Calculated properties

According to hybrid DFT (HSE06), Ge18S64Sb9Si9 glass (remark: a learned potential made the glass) has a theoretical E_gap (excl. tail states) of 3.11 eV.
According to a learned potential, amorphous Sb23S60.8Te16.2 has a mass density of 4.038 g/cc and an atomic number density ρ0 of 35.69 atoms/nm³.
At the r2SCAN with HSE06's shift level, AlLaHfYOxNy glass (Al:La:Hf:Y = 59:26:10:5, O:N = 77:23) (remark: a learned potential made the glass) shows a theoretical optical gap E_opt from Tauc extrapolation of 4.38 eV and an index of refraction at 633 nm of 1.962.
At the r2SCAN+rVV10 level, Al0.75Nb0.15Hf0.1O1.7 glass (remark: a learned potential made the glass) shows a mass density of 4.275 g/cc, a modulus of elasticity in tension of 147 GPa, an average cation coordination of 4.98, a bond length (mean) of 1.880 Å and an energy of formation ΔEf of -3.21 eV per atom.